Computed values

With B3LYP-D4/C-PCM, we obtain for the first intermediate in the aqueous cleavage of the In-N bond of [In(OH)3-NH2]⁻ (a cluster model of InN in an alkali) by HF2⁻ (3 further explicit waters, etchant at 1 mol/L, a path on which the metal first binds the new group; at this point: with the bond whole and a new group other than water on the metal) (remark: continuum solvation is poor at so high a charge) an angle between the newly formed bond and the leaving-group bond of 170 °.